DFT results

bare TiN(100) slab, tricarbonyl(trimethylenemethane)ruthenium adsorbed on a full inhibitor layer of butylsilane (bound by SiH3(nBu) → SiC4H11* + ½ H2; 5.6 per nm²), less one molecule per cell,, 1.78 nm² surface unit cell; r2SCAN+rVV10 (remark: not checked against measurements); ΔE_ads for the molecularly adsorbed state (negative = stable): -0.53 eV
bare TaN(100) (cubic, distorted), tricarbonyl(2,3-dimethylbutadiene)ruthenium adsorbed, 1.54 nm² surface unit cell; transition-state theory on r2SCAN+rVV10 (remark: not checked against measurements; a structure isn't fully relaxed; includes a rearrangement of the surface; its electronic state is in doubt; the adsorbed molecule has a nearly broken bond; the ideal slab's distortion is peculiar to this cell); activation energy of non-dissociative desorption at 250 °C (Arrhenius): 3.55 eV; log10(A_des / s⁻¹) for molecular desorption at 250 °C: 20.9; common logarithm of k_des in s⁻¹ for the molecularly adsorbed species leaving intact at 150 °C: -21.4; common logarithm of k_des in s⁻¹ for the molecularly adsorbed species leaving intact at 250 °C: -13.3; common logarithm of k_des in s⁻¹ for the molecularly adsorbed species leaving intact at 350 °C: -7.8; common logarithm of k_des in s⁻¹ for the molecularly adsorbed species leaving intact at 450 °C: -3.9
Cl-terminated Si0.5Ge0.5(100)-(2×1) (one Cl per dimer atom), SiH3Cl adsorbed, 1.22 nm² slab cell, gas phase at 10 Pa; transition-state theory on ωB97M-V//r2SCAN+rVV10 (remark: not checked against measurements; one random arrangement of the alloy); log10 of the equilibrium fractional coverage of the molecular (non-dissociated) precursor state at 250 °C, ignoring its reactions: -9.1
clean molybdenum (110) surface, reaction MoCl5 → MoCl4* + Cl* at a full inhibitor layer of benzenethiol (bound by PhSH → C6H5S* + ½ H2; 2.0 per nm²), less one molecule per cell,, 1.54 nm² surface unit cell; r2SCAN+rVV10; d_short(Mo-Cl) of the reacting pairs at the TS: 2.93 Å; longer forming-or-breaking Mo-Cl distance at the TS: 3.01 Å; interatomic distance of the reacting Mo–Mo pair in the TS geometry: 3.75 Å